[HSE06 hybrid DFT] ordered GaAs0.375Sb0.625 [Amm2], Te replacing Sb (Te_Sb) (site 3 of 4), 1 in 10 (remark: doubtful): substitutional energy = 0.46 eV
[MS-PBEl] TiPd2 [I4/mmm], Cd substituting for Ti, 1 in 9 (remark: doubtful: it includes the strain energy of another functional's geometry): substitutional energy = 1.53 eV
[DFT-LDA] In5P3S3 [Pm], Zn replacing In (Zn_In) (next to 1 P and 3 S), 1 in 15 (remark: doubtful: it includes the strain energy of another functional's geometry): substitutional energy = 0.63 eV
[TM] Rh2Sn4Zn [R-3m], Ag replacing Zn (Ag_Zn), 1 in 4 (remark: doubtful: it includes the strain energy of another functional's geometry): substitutional energy = 0.18 eV
[r2SCAN meta-GGA] Ag4O4STe [P213], Zn replacing Ag (Zn_Ag) (3-fold site), 1 in 16: substitutional energy = -0.35 eV
[r2SCAN meta-GGA] In3Ga2PSb4 [R3m], Te substituting for Sb (site 2 of 4), 1 in 16: substitutional energy = 0.02 eV
[BLYP] V3Ni4Si4 [Immm], Ge substituting for Si (8-fold site), 1 in 12 (remark: doubtful: it includes the strain energy of another functional's geometry): substitutional energy = 0.68 eV
[DFT (PBEsol)] AsCu3S4 [P-43m], Cd replacing As (Cd_As), 1 in 4: substitutional energy = -0.60 eV